## hexagonal YGaO3 (P63cm), (11-20) surface
r2SCAN results
surface energy σ: 0.89 J/m2

## NaI₃O₈ (P4̄)
r2SCAN results
E_f: -0.54 eV per atom

## CuCdGaS₃ (Cm)
AMSET (on r²SCAN's bands) results
electron mobility in the cell: 461.2 cm2/V·s
hole mobility in the cell: 39.5 cm2/V·s

## ordered ZnSe₀.₅S₀.₅ (P4̄m2)
HSE06 results
calculated energy gap: 2.76 eV